Computed values

crystal; system; method; remark; binding energy (positive if bound) relative to interstitial H 6.4 Å into the amorphous SiO2 (Fermi level at the VBM of orthorhombic HfO2) [eV]; binding energy (positive if bound) relative to interstitial H 6.4 Å into the amorphous SiO2 (Fermi level at mid-gap of orthorhombic HfO2) [eV]
V_O–H complex near the o-HfO₂(100)/a-SiO₂ interface; 0.3 Å beyond interface 1, inside orthorhombic HfO₂; r2SCAN; "one site in one model; the passivant doesn't stay bonded at the defect; its depth differs with its charge; not checked against measurements"; 1.13; 1.13